Computed values

| compound | symmetry | theory | remark | highest optical phonon frequency at Γ [cm^-1] |
|---|---|---|---|---|
| rocksalt PbPo | - | r2SCAN+rVV10 | without LO-TO splitting | 19 |
| SrAl4Sb2O12 | I4/m | r2SCAN meta-GGA | without LO-TO splitting | 846 |